First-principles data

compound; symmetry; case; theory; calculated band gap Eg [eV]
Ni4InSn2Sb; #25; at the lattice parameters of Au4InSn2Sb; GGA-PBEsol; 0.00